Calculated properties

1. ordered Ca2AsCl0.2Br0.8 [R-3m, rhombohedral]: PET-OMat-S (machine-learned potential) single-crystal elastic constant C44 14.50 GPa
2. Sn2Zr3Pb5O15 [R3m, rhombohedral]: MACE-MPA-0 (machine-learned potential) single-crystal elastic constant C44 19.85 GPa, ν_VRH 0.345, longitudinal wave velocity of the polycrystalline aggregate 4.545 km s⁻¹, transverse acoustic velocity vT in polycrystalline form 2.208 km s⁻¹, Debye temperature derived from elastic moduli 299.8 K